Simulation summary

Within PBE0-D3(BJ), the gas-phase reaction LiCp → Li + Cp is found to have a d(Li-C) to the leaving ligand in the reactant of 2.085 Å, a cumulative Wiberg-Mayer bond order of the leaving ligand to the remaining fragment of 0.26, a Σq_Bader over the atoms of the leaving ligand, reactant state of -0.87 e and an electronic dissociation energy with fragments kept at their geometries in the reactant of 375 kJ/mol.